We ran r²SCAN+rVV10 on rhombohedral LaAlO3 (R-3c) and found that its magnetic moment is 0.0 Bohr magnetons per atom.

When suanite (Mg2B2O5) is calculated with r²SCAN, the incompressibility is 130 GPa.

When CrSi11O25 (P2) is calculated with r²SCAN, the magnetic moment is 0.0 Bohr magnetons per atom.

We ran HSE on scheelite-type VLuO4 (I41/a) and found that its magnetic moment is 0.0 Bohr magnetons per atom.

We ran r²SCAN on Ag3AlO4 (P-43n) and found that its incompressibility is 130 GPa.

When B-Nb2O5 (C2/c) is calculated with r²SCAN, the formation energy from the elements is -2.9 eV/atom. Measurements on Nb2O5 (phase not stated) find a formation enthalpy of -462.96 kcal/mol (298 K).

We ran HSE on TiSi2N4 (R-3) and found that its calculated E_g^dir is 3.36 eV, its D_calc is 3.33 g/cm^3 and its formation energy ΔE_cp relative to the most competing phases is 105 meV per atom.

When the (010) surface of Ba3Cu(PF6)8 (Amm2) is calculated with r²SCAN+rVV10 (remark: perhaps lowered by a distortion), the surface energy σ is 0.2 J/m2.

When Al7Ga8ScMnMg7O32 (P1) is calculated with r²SCAN, the formation energy ΔE_cp relative to the most competing phases is 18 meV per atom.

When Vac_O^0 in Si5O25As6 (P-31c) is calculated with r²SCAN, the total magnetic moment change ΔM upon vacancy formation is 0.00 μ_B.

When the Pt7RhZr2(151) surface (Cmmm) is calculated with r²SCAN, the vacuum work function is 5.0 eV.

When Pa2Eu2O7 (Fd-3m) is calculated with r²SCAN, the formation energy from the elements is -3.7 eV/atom.

We ran r²SCAN on IrNbTa (Cmmm) and found that its D_calc is 15.52 g/cm^3, its formation energy ΔE_cp relative to the most competing phases is -21 meV per atom, its cohesive energy per atom is 7.75 eV/atom and its total density of states (TDOS) at E_F is 0.70 per eV per atom.

When Tl4Zr2Sc2C3 (P-3m1) is calculated with r²SCAN, the V/N is 19 Å³ per atom.

We ran r²SCAN on Ti4CsAsO2Te2 (P4/mmm) and found that its incompressibility is 67 GPa.

We ran r²SCAN on Ta4NbC5 (R-3m) and found that its magnetic moment is 0.0 Bohr magnetons per atom.